Q: What does DFT (r2SCAN) give for TaNbMo8 (P4/m) (1 + 1 superlattice)?
A: The density is 10.74 g/cm³, the mean distance to the nearest neighbour is 2.741 Å, the lattice constant a is 7.121 Å, the lattice constant c is 3.174 Å, the mean distance from Ta to its 8 nearest neighbours is 2.775 Å and the mean distance from Nb to its 8 nearest neighbours is 2.774 Å.